Compound & Case & Functional & Cell parameter a [Å] & Nearest-neighbor distance averaged over all atoms [Å] & Vertical distance between the top and bottom atoms [Å] & Centre-to-centre interlayer spacing [Å] \\
\hline
ordered In0.5Ga0.5Se & freestanding sheet, double layer, 180° relative rotation, Se facing a hollow of the other layer & PBE+D3(BJ) & 3.896 & 2.573 & 13.23 & 8.110 \\